crystal	method	remark	0 K thermochemical threshold energy [eV]
gas-phase dissociative ionization e⁻ + ZnEt(NHtBu) → ZnEt + NHtBu⁺ (rearranged) + 2 e⁻	r²SCAN-D4//ωB97X-D3(BJ)	not checked against measurements	8.15